DFT results

Formula & Case & Theory & Remark & Result \\
\hline
gas-phase reaction SiCl3(CH2CH2CH3) + cyclo[CH2SiH2CH2SiH2] → SiCl2(CH2CH2CH3)(CH2SiH2CH2SiH2Cl) & second reactant: a molecular model of a carbosilane ring of two Si; surface modeled: a low-k organosilicate & ωB97M-V//ωB97X-D3(BJ) & - & κ$_{Eckart}$ (highest TS, 100 °C) 1; κ$_{Eckart}$ (highest TS, 200 °C) 1; κ$_{Eckart}$ (highest TS, 300 °C) 1; κ$_{Eckart}$ (highest TS, 400 °C) 1 \\
vapor-phase conversion of MoOCl$_{3}$ and CH$_{3}$ into MoOCl$_{2}$ and CH$_{3}$Cl by an abstraction mechanism & - & ωB97M-V//ωB97X-D3(BJ) & - & κ$_{Eckart}$ (highest TS, 100 °C) 1.2; κ$_{Eckart}$ (highest TS, 200 °C) 1.1; κ$_{Eckart}$ (highest TS, 300 °C) 1.1; κ$_{Eckart}$ (highest TS, 400 °C) 1.1 \\
gas-phase reaction HfCl4 + Si(NH2)4 → Hf(NHSi(NH2)3)Cl3 + HCl & second reactant: a molecular model of an amino group; surface modeled: silicon nitride & ωB97M-V//ωB97X-D3(BJ) & another of the model's groups binds in the highest saddle, which may lie too low & κ$_{Eckart}$ (highest TS, 100 °C) 1; κ$_{Eckart}$ (highest TS, 200 °C) 1; κ$_{Eckart}$ (highest TS, 300 °C) 1; κ$_{Eckart}$ (highest TS, 400 °C) 1 \\
MoOF$_{4}$ + SiH$_{4}$ → MoO(SiH$_{3}$)F$_{3}$ + HF (silylation, gas phase) & - & ωB97M-V//ωB97X-D3(BJ) (ωB97X-V for some structures) & - & κ$_{Eckart}$ (highest TS, 100 °C) 3.1; κ$_{Eckart}$ (highest TS, 200 °C) 1.9; κ$_{Eckart}$ (highest TS, 300 °C) 1.5; κ$_{Eckart}$ (highest TS, 400 °C) 1.4 \\
metathesis reaction TiF$_{4}$ + Al(C$_{2}$H$_{5}$)$_{3}$ → Ti(C$_{2}$H$_{5}$)F$_{3}$ + Al(C$_{2}$H$_{5}$)$_{2}$F in the gas phase & - & ωB97M-V//ωB97X-D3(BJ) & - & κ$_{Eckart}$ (highest TS, 100 °C) 1; κ$_{Eckart}$ (highest TS, 200 °C) 1; κ$_{Eckart}$ (highest TS, 300 °C) 1; κ$_{Eckart}$ (highest TS, 400 °C) 1 \\
gas-phase ligand exchange Pt(acac)2 + SiH2Cl2 → Pt(acac)Cl + SiH2ClOC(CH3)(CHC(CH3)(O)) & acac: acetylacetonate & ωB97M-V//ωB97X-D3(BJ) & - & κ$_{Eckart}$ (highest TS, 100 °C) 1; κ$_{Eckart}$ (highest TS, 200 °C) 1; κ$_{Eckart}$ (highest TS, 300 °C) 1; κ$_{Eckart}$ (highest TS, 400 °C) 1 \\
the gas-phase protolysis MoCp(CO)2(NO) + HCl → MoCl(CO)2(NO) + CpH & - & ωB97M-V//ωB97X-D3(BJ) & - & κ$_{Eckart}$ (highest TS, 100 °C) 1.9; κ$_{Eckart}$ (highest TS, 200 °C) 1.5; κ$_{Eckart}$ (highest TS, 300 °C) 1.3; κ$_{Eckart}$ (highest TS, 400 °C) 1.2 \\
metathesis reaction GeH$_{4}$ + SiH$_{2}$Cl$_{2}$ → GeH$_{3}$Cl + SiH$_{3}$Cl in the gas phase & - & ωB97M-V//ωB97X-D3(BJ) & - & κ$_{Eckart}$ (highest TS, 100 °C) 1; κ$_{Eckart}$ (highest TS, 200 °C) 1; κ$_{Eckart}$ (highest TS, 300 °C) 1; κ$_{Eckart}$ (highest TS, 400 °C) 1 \\
AlH(CH$_{3}$)$_{2}$ + HI → AlH(CH$_{3}$)I + CH$_{4}$ (gas-phase protonolysis) & - & ωB97M-V//ωB97X-D3(BJ) & - & κ$_{Eckart}$ (highest TS, 100 °C) 1.2; κ$_{Eckart}$ (highest TS, 200 °C) 1.1; κ$_{Eckart}$ (highest TS, 300 °C) 1.1; κ$_{Eckart}$ (highest TS, 400 °C) 1.1 \\
the gas-phase reaction Si(CH3)3(NHSi(CH3)3) + HOSiH2OSiH2OH → Si(CH3)3(OSiH2OSiH2OH) + Si(CH3)3(NH2) & path: proton relay through the neighboring OH; second reactant: a molecular model of a pair of neighbouring silanols; surface modeled: silica & ωB97M-V//ωB97X-D3(BJ) & - & κ$_{Eckart}$ (highest TS, 100 °C) 1; κ$_{Eckart}$ (highest TS, 200 °C) 1; κ$_{Eckart}$ (highest TS, 300 °C) 1; κ$_{Eckart}$ (highest TS, 400 °C) 1 \\
gas-phase ligand exchange MoH2Cp2 + AlH3 → MoH3Cp + AlH2Cp & - & ωB97M-V//ωB97X-D3(BJ) & - & κ(Eckart, 100 °C) at the highest triplet-path TS 1; κ(Eckart, 200 °C) at the highest triplet-path TS 1; κ(Eckart, 300 °C) at the highest triplet-path TS 1; κ(Eckart, 400 °C) at the highest triplet-path TS 1 \\
metathesis reaction Rh(CH$_{2}$CHCH$_{2}$)(CO)$_{2}$ + Al(CH$_{3}$)$_{3}$ → Rh(CH$_{3}$)(CO)$_{2}$ + Al(CH$_{2}$CHCH$_{2}$)(CH$_{3}$)$_{2}$ in the gas phase & - & ωB97M-V//ωB97X-D3(BJ) & - & κ$_{Eckart}$ (highest TS, 100 °C) 1; κ$_{Eckart}$ (highest TS, 200 °C) 1; κ$_{Eckart}$ (highest TS, 300 °C) 1; κ$_{Eckart}$ (highest TS, 400 °C) 1 \\